First-principles data

Sr3H3I2Br in No. 25 was studied in r2SCAN+rVV10, where its ρ equals 4.56 g/cm³ and its cohesive energy equals 3.38 eV atom⁻¹. Within r2SCAN meta-GGA, ZrNbCAs in No. 164 is found to have a ρ(300 K) for 8 nm × 8 nm wire from r2SCAN of 55.5 uOhm cm. Zn3AsBr3 in No. 6 was studied in r2SCAN+rVV10, where its formation energy per atom equals -0.72 eV atom⁻¹. Pt3Pb2Te2 in No. 164 was studied in r2SCAN+rVV10, for the best-conducting or the mean polarisation, where its ħω_p of the lowest plasmon (most conductive polarisation or polarisation average) equals 15.60 eV. Zn3Te in No. 221 was studied in r2SCAN+rVV10, for the best-conducting or the mean polarisation, where its ħω_p of the lowest plasmon (most conductive polarisation or polarisation average) equals 15.06 eV. Within r2SCAN meta-GGA, WSbAsO6 in Pc is found to have an average volume per atom of 14.2 Å^3/atom. When WO3 (triclinic, P-1) is measured, the density is 7.16 g/cm³ and the cohesive energy is 6.3084 eV per atom (0 K). WO3 in P21/c was studied in r2SCAN meta-GGA, where its ρ equals 7.25 g/cm³ and its cohesive energy equals 6.44 eV atom⁻¹. Tc4PH3 in No. 160 was studied in r2SCAN meta-GGA, where its total magnetic moment per atom equals 0.00 μB per atom. YCI in No. 12 was studied in r2SCAN+rVV10, for the best-conducting or the mean polarisation, where its ħω_p of the lowest plasmon (most conductive polarisation or polarisation average) equals 2.29 eV. In experiments on TiO2 (phase not stated), the density is 4.26 g/cm³ (theoretical density) and the cohesive energy is 6.62 eV per atom. Within r2SCAN meta-GGA, titanium(IV) oxide in No. 10 is found to have a ρ of 4.08 g/cm³, an E_compound − E_competing phases of 35 meV atom⁻¹ and a cohesive energy of 6.75 eV atom⁻¹. Within r2SCAN meta-GGA, GdAsP4 in No. 11 is found to have a ρ of 4.60 g/cm³, an E_compound − E_competing phases of 12 meV atom⁻¹ and a cohesive energy of 4.02 eV atom⁻¹. Hf2PdH2 in I4/mmm was studied in linear response in PBEsol, where its dimensionless e-ph coupling constant equals 0.85. LaY2Ni2 in No. 65 was studied in r2SCAN meta-GGA, where its average volume per atom equals 23.6 Å^3/atom. Within r2SCAN meta-GGA, WMoSe4 in No. 187 is found to have an average volume per atom of 24.0 Å^3/atom. As4SeS4 in No. 15 was studied in r2SCAN+rVV10, where its average volume per atom equals 26.2 Å^3/atom. LiBiS2 in No. 141 was studied in r2SCAN+rVV10, where its lowest zone-center optical phonon frequency equals 38 cm-1, its wavenumber of the highest vibrational mode at the Brillouin zone center with TO–LO splitting equals 313 cm-1 and its average frequency ω_avg of the polar lattice vibrations equals 39 cm-1. When Ni3CdC (Pm-3m) is measured, the band gap is 0 eV (cubic anti-perovskite, a metal, no gap). Within r2SCAN meta-GGA, antiperovskite Ni3CdC in Pm-3m is found to have a theoretical band gap of 0.00 eV. Within at 1550 nm, r2SCAN carried to HSE06's gap by Miller's rule, NaVN2 in No. 122 (wavelength: 1550) is found to have a maximum phase-matched effective nonlinear coefficient at 1550 nm of 15.78 pm/V, a d_eff²/n³ for phase-matched SHG at 1550 nm of 11.262 pm²/V², a powder d_eff (λ = 1550 nm) of 15.79 pm/V and a d_max (all polarizations parallel, 1550 nm) of 21.57 pm/V. TiTaS4 in No. 10 was studied in r2SCAN meta-GGA, where its total magnetic moment per atom equals 0.00 μB per atom. Within r2SCAN+rVV10, K2HgSn in No. 63 is found to have a formation energy per atom of -0.32 eV atom⁻¹. Within r2SCAN meta-GGA, TiSiS in No. 129 is found to have a lowest principal value of ρe-ph at 300 K from the r2SCAN functional of 21.32 uOhm cm, a resistivity anisotropy ρ_max/ρ_min (r2SCAN) of 6.6, a phonon-limited resistivity at 77 K from the Ziman formula (r2SCAN) of 1.83 uOhm cm, a phonon-limited temperature coefficient of resistivity α (r2SCAN, 300 K) of 0.42 % per K, a Drude relaxation time at 300 K (r2SCAN) of 31.7 fs and a ħω_p (r²SCAN) of 2.28 eV. RaAu in No. 221 (wavelength: 633, thickness: 10) was studied in DFT (PBEsol), where its smallest eigenvalue of the plasma frequency tensor equals 5.57 eV, its ratio of the second-largest to the largest principal plasma energy equals 1, its reflectivity at 633 nm equals 48 %, its −Re(ε)/Im(ε) at a wavelength of 633 nm equals 0.21, its lightness L* equals 72 and its a* equals 1. Li4PdPt3 in P-6m2 was studied in r2SCAN+rVV10, where its average volume per atom equals 13.4 Å^3/atom. Ti3O4F2 in No. 123 was studied in DFT (PBEsol), where its formation energy per atom equals -3.15 eV atom⁻¹. Within r2SCAN meta-GGA, OsSeS in No. 31 is found to have a formation energy per atom of -0.35 eV atom⁻¹. CsAgIBr in No. 63 was studied in r2SCAN+rVV10, where its ρ equals 5.11 g/cm³, its E_compound − E_competing phases equals 23 meV atom⁻¹ and its cohesive energy equals 2.86 eV atom⁻¹. Within r2SCAN meta-GGA, NaAlO2 in Fd-3m (gap: own, wavelength: 800, thickness: 500) is found to have an optical birefringence at 800 nm of 0.000. Within r2SCAN meta-GGA, Ca3Ir(CN)3 in No. 176 is found to have an average volume per atom of 16.1 Å^3/atom. germanium(II) sulfide in No. 186 was studied in r2SCAN meta-GGA (remark: without LO-TO splitting), where its highest phonon wavenumber at q = 0 (without LO–TO splitting) equals 391 cm-1. CaFe2O4-type BaHo2O4 (temperature: 300) was studied in Boltzmann equation in r2SCAN, where its Tr(κL)/3 (r2SCAN, T = 300 K) equals 6.15 W/(m K), its κ_lat along the lowest-conductivity axis (T = 300 K, BTE, r²SCAN) equals 3.91 W/(m K), its κL anisotropy (max/min) at 300 K from the r²SCAN phonon BTE equals 2.47, its r2SCAN average phonon linewidth-to-frequency ratio at 300 K equals 2.2 % and its fraction of the phonon thermal conductivity carried by interband tunneling at 300 K (r2SCAN BTE) equals 6 %. Within r2SCAN, for one domain at 0 K, Ca2MgGaN3 in No. 8 is found to have an abs(d33) of 0.6 pC/N. LaAuSb2 in P4/nmm was studied in DFT (PBEsol), where its formation energy per atom equals -0.81 eV atom⁻¹.